H3PO4(aq) cleavage of the Si-O linkage in SiF3-OAl(OH)3⁻, a cluster representing Al silicate, associative pathway, 3 additional explicit waters, etchant concentration 1 mol/L
functional: LC-ωPBE-D3(BJ)/SMD//B3LYP-D4
remark: this method missed its lab check; includes the metal's uptake of water; the metal may hold too few waters; forms with a further bridge, which can be much lower, were left out
ΔG_RC relative to isolated reactants (T = 25 °C): -11.3 kJ mol⁻¹
Gibbs free energy of the first transition state (Si-O bond formation) relative to the separated reactants at 25 °C: 11.2 kJ mol⁻¹
Gibbs free energy of the first intermediate (adduct) relative to the separated reactants at 25 °C: -6.8 kJ mol⁻¹
G(INT2, adduct) − G(separated reactants) at 25 °C: 9.5 kJ mol⁻¹
Gibbs energy of the third activated complex (Si-O bond forming) minus the summed Gibbs energies of the individual reactants at 25 °C: 16.3 kJ mol⁻¹
Gibbs energy ΔG at 25 °C of the third intermediate (an adduct) referenced to infinitely separated reactants: -11.4 kJ mol⁻¹

platinum dialuminide [Fm-3m, #225], vanadium on the aluminum site
functional: DFT (r2SCAN)
Bader charge on V: 1.17 e
V site moment, m(V): 2.04 μ_B
trace of the relaxation volume tensor: 0.9 Å^3
d_min(V-Pt): 2.56 Å
d_min(V-Al): 2.96 Å